PBE+D3(BJ) gives ZnSe2O5 (C2/c) (remark: doubtful) a harmonic average of the effective mass of holes over crystal directions of 1.860 m_0. PBEsol gives ZnMnS₂ (No. 8) a harmonic average of the effective mass of holes over crystal directions of 1.354 m_0 and a maximum local spin moment of 3.991 μ_B. r2SCAN+D3(BJ)-ATM gives Sn₂ZrN₄ (No. 6) (remark: doubtful) a harmonic average of the effective mass of holes over crystal directions of 1.384 m_0. r2SCAN predicts that NbTaY₂O₈ (No. 5) (+1.5% uniaxial strain along [001], other dimensions held) has a harmonic average of the effective mass of holes over crystal directions of 1.755 m_0. r2SCAN predicts that CdIn₂F₄ (No. 139) has a harmonic average of the effective mass of holes over crystal directions of 2.305 m_0. r2SCAN gives Mo₃WS₃Se₅ (No. 156) a harmonic average of the effective mass of holes over crystal directions of 1.049 m_0. PBE gives AlGaScN₃ (No. 156) a harmonic average of the effective mass of holes over crystal directions of 0.682 m_0. PBE predicts that GaCuSSe (No. 9) has a harmonic average of the effective mass of holes over crystal directions of 0.197 m_0. r2SCAN predicts that Ge₃SiO₈ (No. 65) (+1% biaxial strain in the (001) plane) has a harmonic average of the effective mass of holes over crystal directions of 1.319 m_0, a strain energy per atom of 2.226 meV/atom and an average in-plane stress (tensile positive) of 4.250 GPa. r2SCAN+D3(BJ) predicts that ReSc₂O₅ (No. 85) has a harmonic average of the effective mass of holes over crystal directions of 1.697 m_0. rev-vdW-DF2 predicts that AgNO₂ (silver(I) nitrite) (No. 44) (-1.2% uniaxial strain along [100]) has a harmonic average of the effective mass of holes over crystal directions of 1.591 m_0, a strain energy per atom of 0.237 meV/atom and a uniaxial stress (+ tensile, − compressive) of -0.223 GPa. mBJ gives Ge₂ZrHfO₆ (No. 25) (remark: doubtful) a harmonic average of the effective mass of holes over crystal directions of 0.833 m_0. PBE predicts that a freestanding sheet of BiSbSe₃ (-1.2% biaxial strain in its plane) (remark: doubtful) has a harmonic average of the effective mass of holes over crystal directions of 1.179 m_0. WC gives MoHfO₅ (No. 12) (Cm order with 86% unlike pairs) a harmonic average of the effective mass of holes over crystal directions of 1.989 m_0. LAK predicts that NbGaC₂ (No. 186) has a harmonic average of the effective mass of holes over crystal directions of 0.752 m_0. PBE gives KScTi2O6 (P4/mmm) (remark: doubtful) a harmonic average of the effective mass of holes over crystal directions of 1.158 m_0.